First-principles data

rev-vdW-DF2 + harmonic transition-state theory predicts that inward fluorine diffusion at ZrSi2(021) (Si-terminated) (axes c < a < b, 1.6 F atoms/nm², from the most stable surface site to the most stable site within 2.58 Å below the surface) (remark: not checked against measurements) has a common logarithm of the first-order rate constant (s⁻¹) at 200 °C of -17.6, a common logarithm of the first-order rate constant (s⁻¹) at 300 °C of -12.3 and a common logarithm of the first-order rate constant (s⁻¹) at 400 °C of -8.6.